First-principles data

Crystal  System  Functional  Effective number of nearest neighbors of Zr  Average bond length lav of Zr [Å]  Effective number of nearest neighbors of O  Average bond length lav of O [Å]
polar o-phase of ZrO2 (Pca2₁)  (001) epitaxial film, in-plane biaxial strain +2%  r2SCAN+rVV10  6.6  2.157  3.3  2.157